DFT results

| formula | space group | method | cell volume per atom [A^3/atom] |
|---|---|---|---|
| AsAlNSb | R3m | GGA-PBE | 21.0 |